{"compound": "carbon substituted on an Si site at the coincidence interface of tetragonal WSi2(110) with Si-terminated 3C-polytype SiC(111)", "system": "1 solute per 0.71 nm², 4:9 surface unit cell match, twist angle 0.2°, SiC strain -1.7% and -2.5%", "method": "r²SCAN", "remark": "not checked against measurements; an idealized interface, with no sites tried inside the SiC; a lower, rearranged form isn't counted; includes a transfer of charge that parted faces wouldn't have", "free-surface segregation energy from a substitutional site in bulk WSi2 (negative if bound) (solute on the SiC fracture surface) [eV]": -2.23}